Within HSE06-D3(BJ)//r2SCAN+rVV10, the reaction N-H* + Ru(EtCp)(dmpd) → N-Ru(EtCp)* + Hdmpd (Ru(EtCp)(dmpd) = (2,4-dimethylpentadienyl)(ethylcyclopentadienyl)ruthenium) at a full inhibitor layer of acetylacetone (enol) (bound by Hacac + NH2* → C5H7O2* + NH3; 3.4 per nm²) on a-Si3N4 slab terminated by NH2 (4.3 nm⁻²) and NH (4.3 nm⁻²) (surface cell area 1.16 nm²) (remark: not checked against measurements; from a constrained structure, not a true saddle; its edge-sharing tetrahedra may be unusually reactive; one patch of a glass that a learned potential made; other bonds change too; the slab has a lower form) is found to have a TS energy relative to separated reactants of 5.76 eV, an ETS − EIS, with the adsorbed state as initial state (IS) of 6.51 eV and an increase in TS energy caused by the inhibitor, relative to the uninhibited surface, each at its best site of 5.52 eV.

Within optB88-vdW//r2SCAN+rVV10, the reaction Ru(chd)(CO)3 → C9H7O3Ru* + H* (by C-H scission; Ru(chd)(CO)3 = tricarbonyl(1,3-cyclohexadiene)ruthenium) on clean C54-TiSi2(001) (surface cell area 1.57 nm²) (remark: r2SCAN+rVV10 missed its lab check on barriers; the slab has a lower form) is found to have a TS energy relative to separated reactants of -1.96 eV.

The reaction [O]* + MoO2Cl2 → Cl* + [O]MoO2Cl* at a full inhibitor layer of acetic acid (bound by AcOH → C2H3O* + O* + ½ H2; 3.9 per nm²) on pristine Mo(110) (surface cell area 1.54 nm²) was studied in optB88-vdW//r2SCAN+rVV10 (remark: not checked against measurements; an unconfirmed saddle), where its TS energy relative to separated reactants equals -0.61 eV and its ETS − EIS, with the adsorbed state as initial state (IS) equals 1.28 eV.

The reaction O-H* + RuO4 → O-RuO3(OH)* on amorphous HfO2 with 6.7 OH/nm² (surface cell area 1.19 nm²) was studied in rev-vdW-DF2//r2SCAN+rVV10 (remark: r2SCAN+rVV10 missed its lab check on barriers; one patch of a glass that a learned potential made), where its TS energy relative to separated reactants equals 0.69 eV.

The reaction O-H* + HfCp(NMe2)3 → O-Hf(C5H5)(NMe2)2* + HNMe2 (HfCp(NMe2)3 = (cyclopentadienyl)tris(dimethylamido)hafnium) at a full inhibitor layer of benzotriazole (bound by benzotriazole + OH* → C6H4N3* + H2O; 2.1 per nm²) on amorphous SiO2 with 4.1 OH/nm² (surface cell area 1.45 nm²) was studied in r2SCAN+rVV10 (remark: not checked against measurements; from a constrained structure, not a true saddle; one patch of a glass that a learned potential made; the slab has a lower form; the top may be a constrained point on the way into the layer), where its TS energy relative to separated reactants equals -0.65 eV and its increase in TS energy caused by the inhibitor, relative to the uninhibited surface, each at its best site equals 0.95 eV.

The reaction Hf(NEtMe)4 → C12H31HfN4* + H* (by C-H scission; Hf(NEtMe)4 = tetrakis(ethylmethylamido)hafnium) at a full inhibitor layer of 3-hexyne (bound by hexyne → C6H9* + ½ H2; 2.7 per nm²) on bare Cu(111) (1.48 nm² cell) was studied in rev-vdW-DF2//r2SCAN+rVV10 (remark: not checked against measurements; an unconfirmed saddle; the inhibitors move aside, over an unknown barrier), where its TS energy relative to separated reactants equals 0.95 eV, its ETS − EIS, with the adsorbed state as initial state (IS) equals 1.61 eV and its increase in TS energy caused by the inhibitor, relative to the uninhibited surface, each at its best site equals 1.70 eV.

Within r2SCAN+rVV10, the reaction HfCl4 → HfCl3* + Cl* at a full inhibitor layer of trimethoxy(propyl)silane (bound by Si(nPr)(OMe)3 → SiC6H15O3* + ½ H2; 1.9 per nm²), less one molecule per cell, on pristine Ru(0001) (surface cell area 1.57 nm²) (remark: not checked against measurements) is found to have a TS energy relative to separated reactants of -2.99 eV, an ETS − EIS, with the adsorbed state as initial state (IS) of 0.31 eV, an increase in TS energy caused by the inhibitor, relative to the uninhibited surface, each at its best site of -0.17 eV and an energy change of reaction from isolated reactants to adsorbed products of -3.05 eV.

The reaction [C4H7O]* + Hf(NMe2)4 → NMe2* + [C4H7O]Hf(NMe2)3* (Hf(NMe2)4 = tetrakis(dimethylamido)hafnium) at a full inhibitor layer of butanal (bound by butanal → C4H7O* + ½ H2; 5.6 per nm²), less one molecule per cell, on clean TiN(100) (surface cell area 1.78 nm²) was studied in rev-vdW-DF2//r2SCAN+rVV10 (remark: not checked against measurements; an unconfirmed saddle), where its TS energy relative to separated reactants equals 1.32 eV and its ETS − EIS, with the adsorbed state as initial state (IS) equals 1.98 eV.

Within r2SCAN+rVV10, the reaction HfCpCl3 → Hf(C5H5)Cl2* + Cl* (HfCpCl3 = trichloro(cyclopentadienyl)hafnium) at a full inhibitor layer of acetic acid (bound by AcOH → C2H3O2* + ½ H2; 7.4 per nm²), less one molecule per cell, on pristine W(110) (surface cell area 1.48 nm²) (remark: not checked against measurements; its electronic state is in doubt; the inhibitors move aside, over an unknown barrier) is found to have a TS energy relative to separated reactants of 1.89 eV and an ETS − EIS, with the adsorbed state as initial state (IS) of 2.31 eV.

Within r2SCAN+rVV10, the reaction O-[C3H9Si]* + HfCl4 → O-HfCl3* + [C3H9Si]Cl at a full inhibitor layer of (dimethylamino)trimethylsilane (bound by SiMe3(NMe2) + H* → SiC3H9* + C2H7N; 2.7 per nm²), less one molecule per cell, on amorphous Al2O3 with 7.2 OH/nm² (surface cell area 1.11 nm²) (remark: not checked against measurements; one patch of a glass that a learned potential made; the slab has a lower form) is found to have a TS energy relative to separated reactants of -0.06 eV, an ETS − EIS, with the adsorbed state as initial state (IS) of 1.77 eV, an energy change of reaction from isolated reactants to adsorbed products of -1.42 eV and a ΔEr for non-interacting reactants going to non-interacting products of -0.61 eV.

Within PBE0-D3(BJ) on r2SCAN+rVV10 geometries, the reaction Si-O + H2 → Si-H + H-O of one molecule with one Si-O bond in P-doped silica glass (PSG, atomic P/Si = 1/8, Si32P4O74 supercell) (minimum over the sampled bonds of this type) (remark: barely checked against measurements; the glass is a bond-switching model; probably about 0.2 eV too low, to judge by coupled cluster on molecules) is found to have a TS energy (relative to the isolated molecule and bare glass) of 1.98 eV.

The reaction O-H* + Ti(NMe2)4 → O-Ti(NMe2)3* + HNMe2 (Ti(NMe2)4 = tetrakis(dimethylamido)titanium) at a full inhibitor layer of aniline (bound by aniline + OH* → C6H6N* + H2O; 2.7 per nm²) on amorphous TiO2 with 4.1 OH/nm² (surface cell area 1.46 nm²) was studied in HSE06-D3(BJ)//r2SCAN+rVV10 (remark: not checked against measurements; one patch of a glass that a learned potential made; the top may be a constrained point on the way into the layer), where its TS energy relative to separated reactants equals -0.66 eV and its ETS − EIS, with the adsorbed state as initial state (IS) equals 0.65 eV.